Computed values

[transition-state theory on optB88-vdW//r²SCAN+rVV10] clean tungsten (110) surface, reaction Mo(CO)6 → Mo(CO)5* + CO* at a full inhibitor layer of aniline (bound by aniline → C6H6N* + ½ H2; 2.7 per nm²), less one molecule per cell,, A = 1.48 nm², P = 10 Pa (remark: not checked against measurements; an upper limit; other bonds change too; with estimated vibrations): lg(r_net / s⁻¹) per site, competing pathways excluded, T = 150 °C = 4.2, lg(r_net / s⁻¹) per site, competing pathways excluded, T = 250 °C = 4.2, lg(r_net / s⁻¹) per site, competing pathways excluded, T = 350 °C = 4.1
[transition-state theory on HSE06-D3(BJ)//r²SCAN+rVV10] amorphous HfO2 surface bearing 6.7 OH groups per nm², reaction O-H* + HfCl4 → O-HfCl3* + HCl at a full inhibitor layer of 1-hexyne (bound by BuCCH + OH* → C6H9* + H2O; 5.0 per nm²), less one molecule per cell,, A = 1.19 nm², P = 10 Pa (remark: not checked against measurements; from a constrained structure, not a true saddle; one patch of a glass that a learned potential made; the separated products may be too high; the true top may be higher; with estimated vibrations): lg(r_net / s⁻¹) per site, competing pathways excluded, T = 150 °C = 4.1, lg(r_net / s⁻¹) per site, competing pathways excluded, T = 250 °C = 3.6, lg(r_net / s⁻¹) per site, competing pathways excluded, T = 350 °C = 2.9
[optB88-vdW//r²SCAN+rVV10] clean copper (111) surface, full inhibitor layer of isopropanol (bound by iPrOH → C3H7O* + ½ H2), 1.48 nm² surface unit cell, packing density 3.4 molecules/nm² (remark: r2SCAN+rVV10 missed its lab check on layers' densities and losses): layer-averaged reaction energy per molecule = -0.50 eV
[transition-state theory on ωB97M-V//r²SCAN+rVV10] amorphous Si3N4 with 4.3 NH2 and 4.3 NH per nm², reaction [C9H21NO3Si]H* + HfCl4 → [C9H21NO3Si]HfCl3* + HCl at a full inhibitor layer of (3-aminopropyl)triethoxysilane (bound by APTES → SiC9H22NO3* + H*; 1.7 per nm²), less one molecule per cell,, 1.16 nm² cell, gas at 10 Pa (remark: not checked against measurements; its edge-sharing tetrahedra may be unusually reactive; no saddle was found; one patch of a glass that a learned potential made; the products lie above the transition state; the slab has a lower form; with estimated vibrations): lg(r_net / s⁻¹) per site, competing pathways excluded, T = 150 °C = -9.3, lg(r_net / s⁻¹) per site, competing pathways excluded, T = 250 °C = -4.3, lg(r_net / s⁻¹) per site, competing pathways excluded, T = 350 °C = -1.0
[transition-state theory on r²SCAN+rVV10] bare Ru(0001), reaction [C2H5S2]* + Ru(tmm)(CO)3 → [C2H5S2]Ru(tmm)(CO)2* + CO (Ru(tmm)(CO)3 = tricarbonyl(trimethylenemethane)ruthenium) at a full inhibitor layer of 1,2-ethanedithiol (bound by ethanedithiol → C2H5S2* + ½ H2; 3.2 per nm²), 1.57 nm² cell, gas at 10 Pa (remark: not checked against measurements; from a constrained structure, not a true saddle; the top may be a constrained point on the way into the layer; with estimated vibrations): base-10 logarithm of the Arrhenius A factor for reaction from the adsorbed precursor state in s⁻¹ at 250 °C = 12.1, base-10 logarithm of the unimolecular rate constant from the adsorbed state in s⁻¹ at 250 °C = -0.9
[transition-state theory on r²SCAN+rVV10] clean molybdenum (110) surface, reaction MoCl5 → MoCl4* + Cl* at a full inhibitor layer of butyltrihydroxysilane (bound by Si(nBu)(OH)3 → SiC4H11O3* + ½ H2; 5.2 per nm²), less one molecule per cell,, A = 1.54 nm², P = 10 Pa (remark: not checked against measurements; each molecule is taken to wait as the bound ion; from a constrained structure, not a true saddle; the adsorbed precursor is ionized, so this holds only at about one per cell; the product can fall back, so it assumes a further step that takes 1 s; the reference layer relaxed to a lower form; the top is only an upper limit; the top may be a constrained point on the way into the layer; with estimated vibrations): lg(r_net / s⁻¹) per site, competing pathways excluded, T = 250 °C = -1.2, lg(r_net / s⁻¹) per site, competing pathways excluded, T = 400 °C = -1.2, lg(r_net / s⁻¹) per site, competing pathways excluded, T = 550 °C = -2.4
[r²SCAN+rVV10] amorphous SiO2 surface bearing 4.1 OH groups per nm², MoO2Cl2 adsorbed on a full inhibitor layer of (dimethylamino)dimethyl(octyl)silane (bound by SiMe2(nOct)(NMe2) + H* → SiC10H23* + C2H7N; 2.8 per nm²), less one molecule per cell,, lateral cell area: 1.45 nm² (remark: not checked against measurements; one patch of a glass that a learned potential made; the reference layer relaxed to a lower form; the slab has a lower form): E_ads of the molecule (negative = bound) = -0.62 eV
[transition-state theory on r²SCAN+rVV10] bare TiN(100), reaction ZrCp(NMe2)3 → Zr(C5H5)(NMe2)2* + NMe2* (ZrCp(NMe2)3 = (cyclopentadienyl)tris(dimethylamido)zirconium) at a full inhibitor layer of aniline (bound by aniline → C6H6N* + ½ H2; 4.5 per nm²), less one molecule per cell,, 1.78 nm² cell, gas at 10 Pa (remark: not checked against measurements; with estimated vibrations): lg(r_net / s⁻¹) per site, competing pathways excluded, T = 150 °C = -19.6, lg(r_net / s⁻¹) per site, competing pathways excluded, T = 250 °C = -17.2, lg(r_net / s⁻¹) per site, competing pathways excluded, T = 350 °C = -15.6
[rev-vdW-DF2//r²SCAN+rVV10] amorphous Al2O3 surface bearing 7.2 OH groups per nm², reaction [C6H5N]H* + InCp → [C6H5N]In* + CpH (InCp = (cyclopentadienyl)indium) at a full inhibitor layer of aniline (bound by aniline + OH* → C6H6N* + H2O; 4.5 per nm²), lateral cell area: 1.11 nm² (remark: not checked against measurements; from a constrained structure, not a true saddle; one patch of a glass that a learned potential made; the slab has a lower form): saddle-point energy relative to the isolated reactants = 3.57 eV, reaction barrier from the adsorbed state = 3.87 eV
[transition-state theory on r²SCAN+rVV10] clean cobalt (0001) surface, reaction Hf(NMe2)4 → C8H23HfN4* + H* (by C-H scission; Hf(NMe2)4 = tetrakis(dimethylamido)hafnium) at a full inhibitor layer of butanal (bound by butanal → C4H7O* + ½ H2; 6.1 per nm²), less one molecule per cell,, A = 1.47 nm², P = 10 Pa (remark: not checked against measurements; a product has no bond to the surface, and might desorb; an unconfirmed saddle; assumes that the H is carried off; the inhibitors move aside, over an unknown barrier; the reference layer relaxed to a lower form; with estimated vibrations): lg(r_net / s⁻¹) per site, competing pathways excluded, T = 150 °C = -20.6, lg(r_net / s⁻¹) per site, competing pathways excluded, T = 250 °C = -17.7, lg(r_net / s⁻¹) per site, competing pathways excluded, T = 350 °C = -15.7
[r²SCAN+rVV10] bare cubic TaN(100), distorted, reaction [C5H4N]* + MoO2Cl2 → Cl* + [C5H4N]MoO2Cl* at a full inhibitor layer of pyridine (bound by pyridine → C5H4N* + ½ H2; 5.2 per nm²), lateral cell area: 1.54 nm² (remark: not checked against measurements; a higher saddle may lie on the way; from a constrained structure, not a true saddle; the ideal slab's distortion is peculiar to this cell; the reference layer relaxed to a lower form; the top is only an upper limit; the top may be a constrained point on the way into the layer): saddle-point energy relative to the isolated reactants = 2.05 eV
[transition-state theory on r²SCAN+rVV10] clean platinum (111) surface, H2 adsorbed on a full inhibitor layer of acetylacetone (enol) (bound by Hacac → C5H7O2* + ½ H2; 2.4 per nm²), A = 1.67 nm², P = 10 Pa (remark: this method missed its lab check on layers' densities and losses): lg θeq for molecular adsorption at 250 °C, with no reactions considered = -7.1